Computed values

With HSE06 hybrid DFT, we obtain for Ag2Hg2InV3O12 [Cc, No. 9] a calculated electronic band gap of 2.97 eV.